Computed values

Sr3CuSb2O9 (C2/m) was studied in r2SCAN shifted to the HSE06 gap, where its refractive index at 589 nm (at 16° from c) equals 2.06, its refractive index at 589 nm (along b) equals 2.08 and its refractive index at 589 nm (at 19° from a) equals 2.09. TaWTeSe3 (Pm) was studied in r2SCAN+rVV10 shifted to the HSE06 gap, where its refractive index at 589 nm (nearly perpendicular to the ab plane) equals 3.05, its refractive index at 589 nm (at 5° from a) equals 3.58 and its refractive index at 589 nm (along b) equals 3.95.